* NiRu (Pm-3m, No. 221), on the lattice of NiMn: PBEsol+DMFT maximum long-time d-shell magnetic moment in the paramagnetic phase 0.174 Bohr magnetons, maximum instantaneous local moment of a d shell 1.591 Bohr magnetons, QP mass enhancement 1.432
* TiRu4Pt (F-43m): PBEsol+DMFT maximum long-time d-shell magnetic moment in the paramagnetic phase 0.289 Bohr magnetons, maximum instantaneous local moment of a d shell 1.594 Bohr magnetons, QP mass enhancement 1.305
* CoCu3 (R-3m, No. 166), on the lattice of CoPt3: PBEsol+DMFT maximum long-time d-shell magnetic moment in the paramagnetic phase 1.758 Bohr magnetons, maximum instantaneous local moment of a d shell 1.927 Bohr magnetons
* Ge4MoTi (F222, No. 22): PBEsol+DMFT maximum long-time d-shell magnetic moment in the paramagnetic phase 0.097 Bohr magnetons, maximum instantaneous local moment of a d shell 1.750 Bohr magnetons, QP mass enhancement 1.111
* W4Mo (C2/m): PBEsol+DMFT maximum long-time d-shell magnetic moment in the paramagnetic phase 0.057 Bohr magnetons, maximum instantaneous local moment of a d shell 1.720 Bohr magnetons, QP mass enhancement 1.021
* AgCu2InS4 (I-42m, No. 121), on the lattice of AgCu2GaS4: PBEsol+DMFT maximum long-time d-shell magnetic moment in the paramagnetic phase 0.029 Bohr magnetons, maximum instantaneous local moment of a d shell 0.462 Bohr magnetons, QP mass enhancement 1.013
* FeMn2Ti3 (P4/mmm, No. 123): PBEsol+DMFT maximum long-time d-shell magnetic moment in the paramagnetic phase 0.425 Bohr magnetons, maximum instantaneous local moment of a d shell 1.939 Bohr magnetons, QP mass enhancement 1.381
* AgLaNiZn (R3m, No. 160): PBEsol+DMFT maximum long-time d-shell magnetic moment in the paramagnetic phase 0.065 Bohr magnetons, maximum instantaneous local moment of a d shell 0.956 Bohr magnetons, QP mass enhancement 1.133
* Mn2InSn (P4/mmm): PBEsol+DMFT (remark: not the ground state) maximum long-time d-shell magnetic moment in the paramagnetic phase 3.066 Bohr magnetons, maximum instantaneous local moment of a d shell 3.306 Bohr magnetons
* As2FeO (Pmc2_1, No. 26), -2.4% uniaxial strain along [100]: PBEsol+DMFT maximum long-time d-shell magnetic moment in the paramagnetic phase 3.760 Bohr magnetons, maximum instantaneous local moment of a d shell 3.801 Bohr magnetons
* omega-Fe: PBEsol+DMFT maximum long-time d-shell magnetic moment in the paramagnetic phase 1.902 Bohr magnetons, maximum instantaneous local moment of a d shell 2.457 Bohr magnetons, QP mass enhancement 4.675
* C15 Co2Ti, +1% biaxial strain in the (110) plane: PBEsol+DMFT maximum long-time d-shell magnetic moment in the paramagnetic phase 0.251 Bohr magnetons, maximum instantaneous local moment of a d shell 1.635 Bohr magnetons, QP mass enhancement 1.422
* Ti3ZnGa3Ge2 (P-62m): PBEsol+DMFT maximum long-time d-shell magnetic moment in the paramagnetic phase 0.209 Bohr magnetons, maximum instantaneous local moment of a d shell 1.681 Bohr magnetons, QP mass enhancement 1.231
* MgPdPtSi (Pmmm, No. 47), on the lattice of MgPtPdGe: PBEsol+DMFT maximum long-time d-shell magnetic moment in the paramagnetic phase 0.014 Bohr magnetons, maximum instantaneous local moment of a d shell 0.642 Bohr magnetons, QP mass enhancement 1.006
* Mn3Si (Pm-3n, No. 223): PBEsol+DMFT maximum long-time d-shell magnetic moment in the paramagnetic phase 0.748 Bohr magnetons, maximum instantaneous local moment of a d shell 2.078 Bohr magnetons, QP mass enhancement 1.856
* ordered MoSi0.5Ge0.5 (P2/m, No. 10): PBEsol+DMFT maximum long-time d-shell magnetic moment in the paramagnetic phase 0.179 Bohr magnetons, maximum instantaneous local moment of a d shell 1.744 Bohr magnetons, QP mass enhancement 1.139